First-principles data

Crystal	Space group	Case	Functional	Remark	Result
cubic Ir3Cr	Pm-3m	-1.5% biaxial strain in the (110) plane	r2SCAN	-	density of states within about 0.2 eV of the Fermi energy 0.644 states/eV per atom; mean Fermi velocity ⟨v_F⟩ 6.099 10⁵ m/s; DOS spin polarization near E_F 41.78 %; largest single-site spin moment (m_max) 2.318 μ_B; E(ε) − E(0) 14.56 meV atom⁻¹; half-trace of the in-plane stress tensor (compression negative) -11.66 GPa
tetragonal Al3CuBa	I4mm	-	PBEsol	without LO-TO splitting	highest phonon wavenumber at q = 0 (without LO–TO splitting) 278 cm^-1
monoclinic ordered Zn0.5Cd0.5SnPAs	C2	+1% uniaxial strain along [001]	PET-MAD-S 1.6 (machine-learned potential)	without LO-TO splitting	highest phonon wavenumber at q = 0 (without LO–TO splitting) 321 cm^-1
orthorhombic SrO3	Aea2	+3% shear strain between [100] and [010]	HSE06	-	calculated smallest direct gap 4.415 eV